PET-OMat-S (machine-learned potential) gives Sc2RuFeO6 in Pmm2 (remark: doubtful: it relaxed to a cell whose proportions differ from the given one's by over 8%) a mean atomic volume of 14.0 Å³/atom.